Calculated properties

Within PBEsol, BaCdF4 [R-3m] is found to have a bulk modulus B0 of 79 GPa.

Within PET-OMat-S (machine-learned potential), HfTaCo6Al4 [Pmm2] is found to have a bulk modulus B0 of 166 GPa.